First-principles data

DFT (r2SCAN) predicts that an O atom (bonded to 2 In and 1 Ga at 1.91 to 2.12 Å) in low-density a-InGaZnO₄ (ρ = 4.75 g/cm³) (defect-free, quenched sample 8) (remark: such values missed their lab check; a learned potential made the glass) has an oxygen-17 quadrupolar coupling C_Q of 5.99 MHz and a η (EFG) of 0.43.